CsC6O3NH4(010) in No. 14 was studied in r2SCAN meta-GGA, where its surface energy equals 0.12 J/m².